DFT results

| Formula | System | Functional | Remark | log10 of the first-order rate constant in s⁻¹ for barrier crossing from the adsorbed state at 300 °C | log10 of the first-order rate constant in s⁻¹ for barrier crossing from the adsorbed state at 400 °C |
|---|---|---|---|---|---|
| (101) surface of α-cristobalite SiO₂ with 4.9 Q³ silanols per nm² | reaction O-SiH3* + HCOOH → O-SiH2(O2CH)* + H2 (co-reactant's ligand exchange; following O-H* + SiH3(NiPr2) → O-SiH3* + HNiPr2; the grafted Si is bonded to one O of the surface), simulation box cross-sectional area: 1.63 nm2 | transition-state theory on HSE06-D3(BJ)//r²SCAN+rVV10 with a ωB97M-V cluster correction | r2SCAN+rVV10 missed its lab check on barriers | -1.0 | 0.8 |